- dissociation of adsorbed AlH2I into adsorbed AlHI and H on the Al/Co-terminated CoAl(110) surface: harmonic transition-state theory on optB88-vdW//rev-vdW-DF2 (remark: the same calculation in rev-vdW-DF2 missed its lab check on barriers) lg(k_fwd/s⁻¹) at 200 °C 13.0, lg(k_fwd/s⁻¹) at 300 °C 13.0, lg(k_fwd/s⁻¹) at 400 °C 13.0, log10 of the backward rate constant in site⁻¹ s⁻¹ at 300 °C and unit coverages 11.6, common logarithm of the reaction probability per molecule striking the surface from the gas at 300 °C 0.0
- the reaction Mo(CH2CHCH2)Cp(CO)2* → Mo(cyclo[CCHCHCHCH])(CH2CHCH2)(CO)2* + H* on Mo(110): harmonic transition-state theory on rev-vdW-DF2 (remark: this method missed its lab check on barriers; it probably has a faster way to split) lg(k_fwd/s⁻¹) at 200 °C 4.2, lg(k_fwd/s⁻¹) at 300 °C 5.7, lg(k_fwd/s⁻¹) at 400 °C 6.8, log10 of the backward rate constant in site⁻¹ s⁻¹ at 300 °C and unit coverages -2.2, common logarithm of the reaction probability per molecule striking the surface from the gas at 300 °C 0.0
- SiCl3* dissociation to SiCl2* + Cl* on Si-terminated RhSi(011), a MnP-type structure indexed with b < a < c: harmonic transition-state theory on RPBE//rev-vdW-DF2 (remark: no saddle, as the path falls straight to the products) lg(k_fwd/s⁻¹) at 200 °C 13.0, lg(k_fwd/s⁻¹) at 300 °C 13.1, lg(k_fwd/s⁻¹) at 400 °C 13.1, log10 of the backward rate constant in site⁻¹ s⁻¹ at 300 °C and unit coverages 5.8
- elementary step H2* → 2H* on Ru(0001) in the presence of 9.8 CO* per nm², periodic surface cell of 1.02 square nanometres: harmonic transition-state theory on rev-vdW-DF2 (remark: this method missed its lab check on clean surfaces' barriers) lg(k_fwd/s⁻¹) at 200 °C 12.7, lg(k_fwd/s⁻¹) at 300 °C 12.7, lg(k_fwd/s⁻¹) at 400 °C 12.8, log10 of the backward rate constant in site⁻¹ s⁻¹ at 300 °C and unit coverages 7.4, common logarithm of the reaction probability per surface collision from the gas phase at 300 °C, layer blocking not included 0.0